Compound; Case; Method; Remark; log10 of the net rate per site in s⁻¹ at 150 °C, for this reaction in the absence of competing ones; log10 of the net rate per site in s⁻¹ at 250 °C, for this reaction in the absence of competing ones; log10 of the net rate per site in s⁻¹ at 350 °C, for this reaction in the absence of competing ones; log10 of the net rate per site in s⁻¹ at 450 °C, for this reaction in the absence of competing ones
amorphous HfO2 surface bearing 6.7 OH groups per nm²; reaction O-H* + SiMe2(C2H4CF3)(NMe2) → O-SiMe2(C2H4CF3)* + HNMe2 (SiMe2(C2H4CF3)(NMe2) = (dimethylamino)dimethyl(3,3,3-trifluoropropyl)silane), A = 1.19 nm², P = 10 Pa; transition-state theory on HSE06-D3(BJ)//r2SCAN+rVV10; "r2SCAN+rVV10 missed its lab check on sticking probabilities; a higher saddle may lie on the way; an upper limit; one patch of a glass that a learned potential made"; -0.3; -0.9; -1.4; -1.7